{"formula": "reaction C6H6* → cyclo[CCHCHCHCHCH]* + H* on Si-terminated Mo3Si(110) precovered with 17.7 Si per nm²", "case": "1.35 nm² of surface per periodic cell", "xc": "harmonic transition-state theory on optB88-vdW//rev-vdW-DF2", "remark": "the same calculation in rev-vdW-DF2 missed its lab check on clean surfaces' barriers; the surface itself rearranges; the layer rearranges into a lower form than its reference; the search may have missed a lower arrangement of the layer", "log10(k_rev/s⁻¹) at 300 °C, per site at unit coverages": 2.6}
{"formula": "CH2CHCH2(ads) → CH2CHCH(ads) + H(ads) on RhSi(011) (MnP structure, b < a < c), Si termination, Si precoverage 10.1 nm⁻²", "case": "1.58 nm² of surface per periodic cell", "xc": "harmonic transition-state theory on optB88-vdW//rev-vdW-DF2", "remark": "the same calculation in rev-vdW-DF2 missed its lab check on clean surfaces' barriers; the surface itself rearranges; the search may have missed a lower arrangement of the layer", "log10(k_rev/s⁻¹) at 300 °C, per site at unit coverages": -5.3}
{"formula": "reaction CO* → C* + O* on Si-terminated tetragonal WSi2(112) precovered with 14.5 Si per nm²", "case": "1.24 nm² of surface per periodic cell", "xc": "harmonic transition-state theory on rev-vdW-DF2", "remark": "this method missed its lab check on clean surfaces' barriers; the surface itself rearranges; the layer rearranges into a lower form than its reference; an adsorbed state may be short-lived; the search may have missed a lower arrangement of the layer", "log10(k_rev/s⁻¹) at 300 °C, per site at unit coverages": -9.3}
{"formula": "reaction Si2H6* + Cl* → SiH3SiH2* + HCl* on Si-terminated TaSi2(10-12) precovered with 9.2 Cl per nm²", "case": "1.53 nm² of surface per periodic cell", "xc": "harmonic transition-state theory on optB88-vdW//rev-vdW-DF2", "remark": "the same calculation in rev-vdW-DF2 missed its lab check on clean surfaces' barriers; the surface itself rearranges; the layer rearranges into a higher form than its reference, and a lower one may exist; the layer has a lower arrangement that the search missed; the barrier may be too high, as the path starts above the reactants' lowest state; may include a further rebuilding of the surface; the layer is metastable", "log10(k_rev/s⁻¹) at 300 °C, per site at unit coverages": -7.1}
{"formula": "decomposition of surface-bound SiH2F2 to surface-bound SiHF2 and hydrogen adatom on Ir(100)", "xc": "harmonic transition-state theory on RPBE//rev-vdW-DF2", "remark": "it probably has a faster way to split; no saddle, as the path falls straight to the products; a reactant or product has no intact minimum", "log10(k_rev/s⁻¹) at 300 °C, per site at unit coverages": 0.3}
{"formula": "reaction Si2H6* + Cl* → SiH3SiH2* + HCl* on Ni-terminated δ-Ni2Si(100) (axes b < a < c) precovered with 5.7 Cl per nm²", "case": "1.05 nm² of surface per periodic cell", "xc": "harmonic transition-state theory on RPBE//rev-vdW-DF2", "remark": "an adsorbed state may be short-lived; the layer rearranges into a higher form than its reference, and a lower one may exist; an adsorbate has partly split", "log10(k_rev/s⁻¹) at 300 °C, per site at unit coverages": 4.5}
{"formula": "the reaction Ru(C2H5)Cp(CO)2* + O* → Ru(cyclo[CCHCHCHCH])(C2H5)(CO)2* + OH* on Ru(10-11)", "xc": "harmonic transition-state theory on rev-vdW-DF2", "remark": "this method missed its lab check on barriers; a ligand is bound by another atom than usual; an adsorbate's ring lies on the surface, and has nearly left its metal", "log10(k_rev/s⁻¹) at 300 °C, per site at unit coverages": -2.9}
{"formula": "surface reaction CH3CHCH2* → CH3CHCH* + H* over θ-CuAl2(101) (Al/Cu termination)", "xc": "harmonic transition-state theory on RPBE//rev-vdW-DF2", "log10(k_rev/s⁻¹) at 300 °C, per site at unit coverages": 1.4, "reactive sticking coefficient at 300 °C (log10)": -15.7}
{"formula": "ALD surface step N2H4* + I* → NH2NH* + HI* on Mo(110) with 5.3 nm⁻² of preadsorbed I", "case": "1.12 nm² of surface per periodic cell", "xc": "harmonic transition-state theory on rev-vdW-DF2", "remark": "this method missed its lab check on clean surfaces' barriers; the barrier may be too high, as the path starts above the reactants' lowest state", "log10(k_rev/s⁻¹) at 300 °C, per site at unit coverages": 4.9}
{"formula": "reaction Al(CH3CH(CH2)CH3)2(iPr-amd)* → Al(CH3CH(CH2)CH3)2* + iPr-amd* on Al-terminated Ni2Al3(10-11)", "case": "iPr-amd: N,N'-diisopropylacetamidinate", "xc": "harmonic transition-state theory on RPBE//rev-vdW-DF2", "remark": "the barrier may be far too high, as the path may not begin at the reactant's lowest pose", "log10(k_rev/s⁻¹) at 300 °C, per site at unit coverages": -3.2, "reactive sticking coefficient at 300 °C (log10)": -19.4}
{"formula": "elementary step SiH3Cl* → SiH3* + Cl* on NbSi2(10-12) (Si termination) with N(CH3)2 pre-adsorbed at 3.9 per nm²", "case": "1.53 nm² of surface per periodic cell", "xc": "harmonic transition-state theory on optB88-vdW//rev-vdW-DF2", "remark": "the same calculation in rev-vdW-DF2 missed its lab check on clean surfaces' barriers; the surface itself rearranges; the layer rearranges into a higher form than its reference, and a lower one may exist; only an estimate, as no saddle converged", "log10(k_rev/s⁻¹) at 300 °C, per site at unit coverages": 3.3}
{"formula": "the reaction O3* → O2* + O* on Rh(211) precovered with 1.7 (Cp) per nm²", "case": "1.78 nm² cell", "xc": "harmonic transition-state theory on r²SCAN+rVV10//rev-vdW-DF2", "remark": "the same calculation in rev-vdW-DF2 missed its lab check on clean surfaces' barriers; it may split as it lands; the search may have missed a lower arrangement of the layer; no saddle was found on the path; the slab's lower magnetic state isn't used", "log10(k_rev/s⁻¹) at 300 °C, per site at unit coverages": -12.1}
{"formula": "reaction AlH2(Cp)* → AlH2* + (Cp)* on Al-terminated NiAl(100)", "xc": "harmonic transition-state theory on r²SCAN+rVV10//rev-vdW-DF2", "remark": "the same calculation in rev-vdW-DF2 missed its lab check on barriers; the barrier may be far too high, as the top wasn't joined to the reactant; no saddle, as the path falls straight to the products", "log10(k_rev/s⁻¹) at 300 °C, per site at unit coverages": 4.7, "reactive sticking coefficient at 300 °C (log10)": 0.0}
{"formula": "surface dissociation step CH3CH(CH3)O* + * → CH3CHCH3* + O* on Si/Ti-terminated Ti5Si3(0001)", "xc": "harmonic transition-state theory on optB88-vdW//rev-vdW-DF2", "remark": "the same calculation in rev-vdW-DF2 missed its lab check on barriers; the program warned about an electronic state; an adsorbed atom has sunk below the surface", "log10(k_rev/s⁻¹) at 300 °C, per site at unit coverages": -11.2}
{"formula": "CH3Br* → CH3* + Br* on the Sc/Si-terminated ScSi(010) surface (lattice constants c < a < b)", "xc": "harmonic transition-state theory on optB88-vdW//rev-vdW-DF2", "remark": "the same calculation in rev-vdW-DF2 missed its lab check on barriers", "log10(k_rev/s⁻¹) at 300 °C, per site at unit coverages": -10.7, "reactive sticking coefficient at 300 °C (log10)": 0.0}
{"formula": "the reaction Zn(Me-amd)(C2H5)* → Zn(C2H5)* + Me-amd* on Ni(111)", "case": "Me-amd: N,N'-dimethylacetamidinate", "xc": "harmonic transition-state theory on rev-vdW-DF2", "remark": "this method missed its lab check on barriers; no saddle was found on the path", "log10(k_rev/s⁻¹) at 300 °C, per site at unit coverages": 9.1, "reactive sticking coefficient at 300 °C (log10)": 0.0}
{"formula": "SiF3N(CH3)2* → N(CH3)2* + SiF3* on the Si-terminated ZrSi2(021) surface (c < a < b)", "xc": "harmonic transition-state theory on RPBE//rev-vdW-DF2", "remark": "DFT didn't follow the whole path", "log10(k_rev/s⁻¹) at 300 °C, per site at unit coverages": -2.9, "reactive sticking coefficient at 300 °C (log10)": -17.0}
{"formula": "the reaction SiH3CH3* → CH3* + SiH3* on Si-terminated IrSi(011) (axes b < a < c) precovered with 7.6 Si per nm²", "case": "1.57 nm² cell", "xc": "harmonic transition-state theory on RPBE//rev-vdW-DF2", "remark": "the surface itself rearranges", "log10(k_rev/s⁻¹) at 300 °C, per site at unit coverages": -9.5, "reactive sticking coefficient at 300 °C (log10)": -20.1}
{"formula": "the reaction Al(CH3)3Cl* + WO2Cl* → Al(CH3)2Cl* + WO2(CH3)Cl* on W(110)", "xc": "harmonic transition-state theory on r²SCAN+rVV10//rev-vdW-DF2", "remark": "the same calculation in rev-vdW-DF2 missed its lab check on barriers; only an estimate, as no saddle converged", "log10(k_rev/s⁻¹) at 300 °C, per site at unit coverages": 6.9}
{"formula": "the reaction Ta((CH3)3CN)(N(CH3)2)3(NH2)* → Ta((CH3)3CN)(N(CH3)2)2(NH2)* + N(CH3)2* on N-terminated ε-TaN(10-11)", "xc": "harmonic transition-state theory on RPBE//rev-vdW-DF2", "log10(k_rev/s⁻¹) at 300 °C, per site at unit coverages": -11.9}
{"formula": "CHCHC* → CHC* + CH* on Si-precovered (14.4 nm⁻²) Ru/Si-terminated CsCl-type RuSi(110)", "case": "0.97 nm² of surface per periodic cell", "xc": "harmonic transition-state theory on RPBE//rev-vdW-DF2", "remark": "the surface itself rearranges; an adsorbed state may be short-lived; the barrier may be far too high, as the path may not begin at the reactant's lowest pose; the products may have a lower form, or attract", "log10(k_rev/s⁻¹) at 300 °C, per site at unit coverages": -3.4}
{"formula": "SiH2Cl2(ads) → SiH2Cl(ads) + Cl(ads) over EtCp-precovered (1.9 per nm²) Co/Si-terminated CoSi(100)", "case": "1.56 nm² of surface per periodic cell", "xc": "harmonic transition-state theory on optB88-vdW//rev-vdW-DF2", "remark": "the same calculation in rev-vdW-DF2 missed its lab check on clean surfaces' barriers; the barrier may be too high, as the path starts above the reactants' lowest state", "log10(k_rev/s⁻¹) at 300 °C, per site at unit coverages": 6.1, "log10(reaction probability per collision from the gas) at 300 °C, site blocking by the layer ignored": 0.0}
{"formula": "reaction Co(tmeda)Cl2* + Si* → Co(tmeda)Cl* + SiCl* on Si-terminated CoSi2(111)", "case": "tmeda: tetramethylethylenediamine", "xc": "harmonic transition-state theory on rev-vdW-DF2", "remark": "this method missed its lab check on barriers; the barrier may be too low, as DFT didn't follow the whole path", "log10(k_rev/s⁻¹) at 300 °C, per site at unit coverages": 6.0}
{"formula": "reaction CH2C(C)CH2* → CH2C(C)CH* + H* on Al-terminated RuAl(100) precovered with 1.9 tmm per nm²", "case": "1.07 nm² cell, tmm: trimethylenemethane", "xc": "harmonic transition-state theory on optB88-vdW//rev-vdW-DF2", "remark": "the same calculation in rev-vdW-DF2 missed its lab check on clean surfaces' barriers", "log10(k_rev/s⁻¹) at 300 °C, per site at unit coverages": 8.1}